First-principles data

We ran r2SCAN+D3(BJ)-ATM on a (010)-oriented Ag2In2GeO6 surface (space group C2/m, monoclinic) (film 9.5 angstroms in thickness) and found that its E_vac − E_CBM is 3.98 eV.

We ran r²SCAN on a (110)-oriented ordered BaSe0.5Te0.5 surface (space group P4/mmm, tetragonal) (film 10.1 angstroms in thickness) and found that its E_vac − E_CBM is 2.29 eV.

We ran r²SCAN on a (100)-oriented Cd5HgTe6 surface (space group C2, monoclinic) (film 13.8 angstroms in thickness) and found that its E_vac − E_CBM is 4.02 eV.

When a (110)-oriented Cd2OS surface (space group I-42d, tetragonal) (film 3.9 angstroms in thickness) is calculated with vdW-DF3-opt1, the E_vac − E_CBM is 4.53 eV.

When a 2D form of TlBr (space group Cmcm, orthorhombic) (4 monolayers) is calculated with LDA, the E_vac − E_CBM is 3.38 eV.

We ran GGA-PBEsol on the (001) surface of CsMoO3 (space group P21/m) (14.2 Å film) and found that its E_vac − E_CBM is 2.05 eV.

We ran HISS on the (001) surface of MnSe2O5 (space group C2/c) (7.6 Å film) and found that its E_vac − E_CBM is 2.32 eV.

We ran GGA-PBEsol on a (010)-oriented Rb3LaCl6 surface (space group C2/m, monoclinic) (film 16.0 angstroms in thickness) and found that its E_vac − E_CBM is 2.31 eV.

When a (11-20)-oriented Ga2Al3PAs4 surface (space group R3m, rhombohedral) (film 8.0 angstroms in thickness) is calculated with r²SCAN, the E_vac − E_CBM is 4.08 eV.

When a (010)-oriented GeSi2O6 surface (space group C2/c, monoclinic) (film 11.1 angstroms in thickness) is calculated with vdW-DF3-opt1, the E_vac − E_CBM is 3.62 eV.

We ran HSE on a 2D form of MnTeMoO6 and found that its E_vac − E_CBM is 4.58 eV.

When the (010) surface of Ca2ZnNAs (space group P21/m) (3.8 Å film) is calculated with WC, the E_vac − E_CBM is 1.30 eV.

When a (010)-oriented M'-type GdTaO4 surface (film 16.4 angstroms in thickness) is calculated with HISS (remark: doubtful: the k-points may have missed a band edge, or a crossing of bands), the E_vac − E_CBM is 2.72 eV.

When a (11-20)-oriented Al4P2AsSb surface (space group P3m1, trigonal) (film 8.0 angstroms in thickness) is calculated with PBEsol+D3(BJ), the E_vac − E_CBM is 3.95 eV.

When the (001) surface of orthorhombic CsO4I (space group Pnma) (14.4 Å film) is calculated with WC, the E_vac − E_CBM is 3.78 eV.

When a (11-20)-oriented Zr3N4 surface (space group R-3m, rhombohedral) (film 6.8 angstroms in thickness) is calculated with r²SCAN, the E_vac − E_CBM is 2.27 eV.